According to RPBE on rescaled r²SCAN geometries, O trapped at a vacancy of Si in titanium disilicide [Cmcm, orthorhombic] (lowest-energy Si site, O coordinated by 1 Si and 2 Ti) (remark: not checked against measurements) has an Eb of interstitial O to the vacancy (no ZPE, Eb > 0 for attraction) of 1.21 eV and a zero-point-corrected vacancy binding energy E_bind of interstitial O (ZPE from r2SCAN, positive when binding is favorable) of 1.23 eV.
According to ωB97M-V/SMD//B3LYP-D4, the second transition state in the aqueous cleavage of the Si-C bond of SiF3-CH3 (a cluster model of a low-k organosilicate) by F⁻ (3 further explicit waters, etchant at 1 mol/L, associative path; at this point: Si-C breaks and H transfer) has a Si-C Wiberg bond order (bond to the leaving group) of 0.36, an IAO-derived charge of the silicon center of 1.97 e and an IAO partial charge of the leaving carbon atom of -0.91 e.